Computed values

Calculations on RbCuGaF6 (space group P312) with DFT (r2SCAN) yield a ρ_calc of 3.811 g cm⁻³, a unit-cell parameter a of 5.255 Å and a c-axis lattice parameter of 6.061 Å.

With DFT (PBEsol), we obtain for Ni2AgSn2 (space group P3m1, no. 156) an average volume per atom of 16.6 Å3/atom.

With PET-MAD-S 1.6 (machine-learned potential), we obtain for YGa12 (space group Fm-3m, no. 225) a bulk modulus of 57 GPa.

With DFT (PBEsol), we obtain for Mn3Pt7 (space group C2/m, no. 12) a net magnetic moment μ of 1.21 μ_B/atom.

With vdW-DF3-opt1, we obtain for pyrite-type SiO2 (space group Pa-3) a Hill-averaged shear modulus GH of 226.1 GPa, a VRH Young's modulus of 550.5 GPa, a single-crystal elastic constant C11 of 649.0 GPa, a single-crystal elastic constant C12 of 162.7 GPa and a single-crystal elastic constant C44 of 215.4 GPa. When SiO2 (amorphous, fused quartz) is measured, the shear modulus is 31 GPa (293 K). When SiO2 (quartz, P3121) is measured, the Young's modulus is 76 GPa (single crystal, whisker, tensile along whisker axis).

With DFT (r2SCAN), we obtain for CeLi2In (space group P4/mmm, no. 123) (+4.5% shear deformation between [001] and [100]) (remark: doubtful: the cell may not be fully relaxed) a mean NN distance of 2.885 Å and a distance from indium to the closest atom in its first coordination shell of 2.838 Å.

Calculations on MnAgIn2Te4 (space group I-42m) with PET-OMat-S (machine-learned potential) yield a bulk modulus of 32 GPa.

Calculations on Ba3Sc4O9 (space group R-3) with DFT (PBEsol) yield an average volume per atom of 14.2 Å3/atom.

Calculations on SrGa2As2 (space group P63/mmc) (on the lattice of SrGa2P2) with DFT (PBEsol) yield an electronic density of states near the Fermi level (within about 0.2 eV) of 0.043 states/eV per atom, a Hill-averaged shear modulus GH of 43.73 GPa, a VRH Young's modulus of 112.0 GPa, a single-crystal elastic constant C11 of 146.9 GPa, a single-crystal elastic constant C12 of 60.80 GPa and a single-crystal elastic constant C13 of 54.47 GPa.

Calculations on ZnRhSi2 (space group P4/nmm, no. 129) with DFT (LDA) yield an electronic density of states near the Fermi level (within about 0.2 eV) of 0.301 states/eV per atom.

Calculations on Na2NiCrF7 (space group Imma, no. 74) ((001) in-plane biaxial strain of -1%) with DFT (r2SCAN) yield a distance from chromium to the furthest atom in its first coordination sphere of 1.933 Å and a strain component in the direction normal to (001) of 0.804 %.

Calculations on PbZn2O3 (space group Immm, no. 71) with PBEsol+U yield an electron band mass of 0.92 m0.

With PET-MAD-S 1.6 (machine-learned potential), we obtain for HfTi4N (space group C2/c, no. 15) an E_f of -0.71 eV per atom.

With hybrid DFT (HSE06), we obtain for TiNb2Cd (space group P42/mmc) an electronic density of states near the Fermi level (within about 0.2 eV) of 0.916 states/eV per atom.

With GAM, we obtain for xenon (space group Fm-3m, no. 225) (at 4 GPa) (remark: doubtful) an electron band mass of 0.31 m0.

With DFT (r2SCAN), we obtain for AgCuBi (space group I4/mmm, no. 139) (-2.4% axial strain in the [100] direction) an average volume per atom of 20.0 Å3/atom.

With hybrid DFT (HSE06), we obtain for Ti3TaNb2GeSi2 (space group Cm, no. 8) (remark: doubtful: it includes the strain energy of another functional's geometry) an energy relative to the Amm2 ordering of -0.061 meV atom⁻¹.

Calculations on CsGeBiI6 (space group P312) with DFT (r2SCAN) yield an electron band mass of 0.65 m0.

With SOGGA11, we obtain for HfNbSe2Te2 (space group C2/m, no. 12) ((100) in-plane biaxial strain of +1%, no out-of-plane cell relaxation) an electronic density of states near the Fermi level (within about 0.2 eV) of 0.502 states/eV per atom.

Calculations on C5H7N3O3 (space group P21/c, no. 14) with HSE06+D3(BJ) yield a calculated bandgap of 3.14 eV.

With hybrid DFT (HSE06), we obtain for UAu2 (space group Cmmm, no. 65) ((001) in-plane biaxial strain of +2%) a calculated bandgap of 0.00 eV.

Calculations on Co2PtNi3 (space group P3m1, no. 156) ((0001) in-plane biaxial strain of -3.6%) with AM05 yield a net magnetic moment μ of 0.90 μ_B/atom.

Calculations on Cd2Hg6S5Te3 (space group P3m1, no. 156) with DFT (r2SCAN) yield an average volume per atom of 29.4 Å3/atom.

Calculations on Sn4Se5S3 (space group Pm, no. 6) with r²SCAN+D3(BJ) yield a bulk modulus of 32 GPa.